Computed values

We ran r2SCAN on LaNiZn in C2/m, No. 12 and found that its elastic constant (C11) is 80.0 GPa, its elastic constant (C12) is 54.2 GPa, its elastic constant (C13) is 32.8 GPa, its elastic constant (C22) is 115 GPa, its elastic constant (C23) is 47.3 GPa and its elastic constant (C33) is 103 GPa. When Ca2PdPt in P4/mmm, No. 123 is calculated with r2SCAN, the elastic constant (C11) is 111 GPa, the elastic constant (C12) is 43.9 GPa, the elastic constant (C13) is 57.6 GPa, the elastic constant (C33) is 98.2 GPa, the elastic constant (C44) is 33.4 GPa and the elastic constant (C66) is 17.5 GPa. When Ba3NbO6 in P1, No. 1 is calculated with r2SCAN, the elastic constant (C45) is -3.9 GPa, the elastic constant (C46) is 1.8 GPa and the elastic constant (C56) is 0.1 GPa. We ran r2SCAN on ZrNbP in Pnma, No. 62 and found that its elastic constant (C44) is 125 GPa, its elastic constant (C55) is 88.6 GPa and its elastic constant (C66) is 135 GPa. We ran r2SCAN+rVV10 on Ca2GeS4 in Fddd, No. 70 and found that its elastic constant (C44) is 12.1 GPa, its elastic constant (C55) is 20.7 GPa and its elastic constant (C66) is 20.3 GPa. We ran r2SCAN on Cs2AgZn(SCN)5 in Pmn21 and found that its elastic constant (C11) is 24.1 GPa, its elastic constant (C12) is 9.2 GPa, its elastic constant (C13) is 11.1 GPa, its elastic constant (C22) is 17.0 GPa, its elastic constant (C23) is 6.2 GPa and its elastic constant (C33) is 18.4 GPa. We ran r2SCAN+rVV10 on CaRh4Bi12 in Im-3, No. 204 and found that its elastic constant (C11) is 153 GPa, its elastic constant (C12) is 45.5 GPa and its elastic constant (C44) is 26.6 GPa. We ran r2SCAN+U on Sm2Co(SO4)2(TeO3)2 in P-1, No. 2 and found that its elastic constant (C11) is 100 GPa, its elastic constant (C12) is 27.1 GPa, its elastic constant (C13) is 41.0 GPa, its elastic constant (C22) is 100 GPa, its elastic constant (C23) is 37.2 GPa and its elastic constant (C33) is 76.9 GPa. When MgTiW(PO4)3 in Cc is calculated with r2SCAN+U, the elastic constant (C46) is -5.3 GPa. When Bi3O5 in P-1, No. 2 is calculated with r2SCAN, the elastic constant (C24) is 5.4 GPa, the elastic constant (C25) is 9.8 GPa, the elastic constant (C26) is 9.6 GPa, the elastic constant (C34) is -8.2 GPa, the elastic constant (C35) is 17.8 GPa and the elastic constant (C36) is 1.5 GPa. We ran r2SCAN+U on CaCrF5 in C2/c, No. 15 and found that its elastic constant (C11) is 194 GPa, its elastic constant (C12) is 19.2 GPa, its elastic constant (C13) is 61.5 GPa, its elastic constant (C22) is 148 GPa, its elastic constant (C23) is 50.9 GPa and its elastic constant (C33) is 132 GPa. We ran r2SCAN on wilkmanite (Ni3Se4) in C2/m, No. 12 and found that its elastic constant (C44) is 36.5 GPa, its elastic constant (C55) is 33.7 GPa, its elastic constant (C66) is 35.6 GPa, its elastic constant (C15) is -6.9 GPa, its elastic constant (C25) is -1.0 GPa and its elastic constant (C35) is -10.6 GPa.